| formula | symmetry | method | result |
|---|---|---|---|
| rhombohedral AlMg3YYb3 | R-3m | r²SCAN | bulk modulus 39 GPa |
| triclinic GaCoNi2Se4 | P1 | r²SCAN | density 5.61 g/cm³; energy above competing phases 60 meV/atom; cohesive energy 3.76 eV/atom; states at Fermi level 0.22 per eV per atom |